Computed values

| crystal | space group | case | theory | remark | density of electronic states g(E) within roughly 0.2 eV on either side of the Fermi level [states/eV per atom] | mean magnitude of the group velocity on the Fermi surface [10⁵ m/s] |
|---|---|---|---|---|---|---|
| GaGe (gallium germanide) | P4/nmm, no. 129 | on the lattice of SnGe | HSE12s | doubtful | 0.428 | 10.72 |